First-principles data

* 4H-SiC, Ti$_{C}$ defect, on the 2b site with 4 Si neighbours at a mean 1.88 Å: r²SCAN shortest Ti–Si bond length, q = -1 2.22 Å, off-centre displacement of the Ti atom at charge -1 1.34 Å